First-principles data

According to r2SCAN ΔSCF on r2SCAN+rVV10 geometries, an N atom (bonded to 2 C and Sn, and to Si of the surface; one of 2 alike) of intact adsorbed Sn(NMe2)4 on beta-Si$_{3}$N$_{4}$ (0001) (clean surface) (adsorption density 0.67 nm⁻²) (remark: its lab check passed, but had no case like this; the surface is metastable, as it has a lower form) has a core-level N 1s binding energy (from the vacuum level of the adsorbate-free surface, calibrated to one measured line) of 405.04 eV, a core-level N 1s binding-energy shift (relative to the substrate's own line) of 2.40 eV, an initial-state part of the N 1s shift (relative to the substrate's own line) of 2.47 eV and a final-state (screening) part of the N 1s shift (relative to the substrate's own line) of -0.07 eV.